Compound & Case & Theory & Remark & d_O-Si [Å] & Surface–adsorbate O–Hf bond length [Å] \\
\hline
(101) face of alpha-cristobalite SiO2 carrying 4.9 hydroxyls per square nanometre as single silanols & surface O atom (bonded to Si, and to Hf of the adsorbate; 0.3 Å below the adsorbate-free surface's top heavy atom) beside the adsorbed product of the step O-HfCl3* + NH3 → O-HfCl2(NH2)* + HCl (earlier: HfCl4 binds at O-H and loses Cl as HCl), adsorbate coverage of 0.61 per nm² & r²SCAN+rVV10 & the product may have lower forms & 1.61 & 1.93 \\